Formula	Symmetry	Functional	Remark	Average high-frequency dielectric constant	Zero-frequency electronic refractive index (directional average)
Rb₂AgRhF₆	Fm3̄m, no. 225	GGA-PBEsol	doubtful	3.601	1.898
MgZn4S4Te	P1	GGA-PBEsol	-	6.268	2.504